Simulation summary

[DFT-HSE06] Mg2CoCu3 (space group R-3m): density of states within about 0.4 eV of the Fermi energy = 0.459 states/eV per atom, maximum zone-centre vibrational frequency of the computational cell = 309.4 cm^-1
[DFT-r2SCAN] Nb2RuNiSn2 (space group I-42d): unit-cell parameter a = 6.085 Å, c lattice constant = 12.13 Å, D_calc = 8.619 g cm⁻³, average nearest-neighbor distance = 2.605 Å
[PET-MAD-S 1.6 (machine-learned potential)] ordered RbMgAs0.5Sb0.5 (space group P4mm): lowest zone-centre optic mode frequency (negative when imaginary) = 64.82 cm^-1
[MS-PBEl] LaCu (space group P63/mmc): ΔEf = -0.07 eV/atom
[DFT (LDA)] rhombohedral Bi2Se3, -1.2% uniaxial strain along [11-20]: lowest zone-centre optic mode frequency (negative when imaginary) = 46.00 cm^-1
[EAM (force field)] W4Mo3 (space group R3m): lowest zone-centre optic mode frequency (negative when imaginary) = 137.6 cm^-1
[r²SCAN+D3(BJ)] Au3NbSeTe3 (space group R3m): cell volume per atom = 29.1 Å³/atom
[DFT (LDA)] HfV3S3Se5 (space group Pm): density of states within about 0.4 eV of the Fermi energy = 0.708 states/eV per atom, spin polarization near EF = 28.06 %, maximum local spin moment = 0.840 Bohr magnetons